Computed values

Sn$_2$MgSe$_3$ in C2/m, Imm2 ordered phase by RPA@r2SCAN => energy difference ΔE with respect to the Immm ordered configuration -0.022 meV per atom